Simulation summary

[r²SCAN] low-density amorphous structure of InGaZnO4 at 5.24 grams per cubic centimetre, O vacancy (charge +1) (remark: not checked against measurements; a learned potential made the glass; such forms are almost never the stable ones; some sites may ionize in a larger cell; some sites aren't minima in HSE06): standard deviation of the full EPR spectrum due to In, Ga and H hyperfine coupling, averaged over 34 sites = 182.1 mT, rms width of the whole ESR spectrum from In, Ga and H hyperfine splittings (smallest of 34 sites) = 40.1 mT, rms width of the whole ESR spectrum from In, Ga and H hyperfine splittings (largest of 34 sites) = 569.4 mT, 1σ scatter over 34 sites in the square root of the second central moment of the full ESR spectrum from In, Ga and H hyperfine splittings = 158.3 mT